{"formula": "c-boron nitride", "case": "Mn_B center, charge 0, spin 2, about D2d symmetry, nucleus: Mn with 4 N at 1.81 to 1.82 Å, part of the defect and with the most spin", "xc": "HSE06 hybrid DFT", "remark": "transition-metal guests' couplings missed their lab check; the ground state is unsure; the orbital term is left out, and may be large", "A_iso(⁵⁵Mn) [MHz]": -75.0, "dipolar part T of the ⁵⁵Mn hyperfine interaction (A∥ = a_iso + 2T) [MHz]": 10.8}
{"formula": "magnesium monoxide", "case": "Mn_Mg center, charge +2, spin 3/2, about Oh symmetry, nucleus: Mn with 6 O at 1.93 Å, part of the defect and with the most spin", "xc": "PBEsol on HSE06 geometries", "remark": "transition-metal guests' couplings missed their lab check; the orbital term is left out, and may be large", "A_iso(⁵⁵Mn) [MHz]": -119, "dipolar part T of the ⁵⁵Mn hyperfine interaction (A∥ = a_iso + 2T) [MHz]": 0.00}